Simulation summary

## α-cristobalite SiO2(101) slab with 4.9 single Si–OH groups per square nanometer of surface, reaction O-AlMe2* + MeOH → O-AlMe(OMe)* + CH4 (co-reactant's ligand exchange; following O-H* + AlMe3 → O-AlMe2* + CH4; the grafted Al is bonded to one O and one OH of the surface), lateral cell size 1.63 nm²
HSE06-D3(BJ)//r2SCAN+rVV10 with a CCSD(T) cluster correction results
remark: r2SCAN+rVV10 missed its lab check on barriers
activation barrier (from the adsorbed state): 1.05 eV
transition-state energy (relative to the separated reactants): 0.11 eV
reverse barrier (from the adsorbed products): 1.41 eV

## bare monoclinic HfO2(-111), O atom (in C12H10Co2O6; bonded to C, and to Hf of the surface; O-C 1.25 Å, O-surface Hf 2.14 Å) of reacted dicobalt hexacarbonyl tert-butylacetylene (rearranged), coverage 0.76 per nm²
r2SCAN ΔSCF on r2SCAN+rVV10 geometries results
remark: its lab check passed, but had no case like this; other products may be lower; less sure, as electrons probably drifted into a level that the hole pulls down
core-level O 1s binding energy (from the vacuum level of the adsorbate-free surface, calibrated to one measured line): 537.15 eV
core-level O 1s binding-energy shift (relative to the substrate's own line): 1.67 eV
final-state (screening) part of the O 1s shift (relative to the substrate's own line): 0.31 eV